DFT results

We ran r2SCAN+D3(BJ) on Ti5SnIn2O2 (I4/mmm) (remark: doubtful: the cell and its end members may not have kept one structure) and found that its mixing enthalpy with respect to Pm$\bar{3}$m Ti$_3$InO and Pm$\bar{3}$m Sn$_3$InO is 14.54 meV/atom.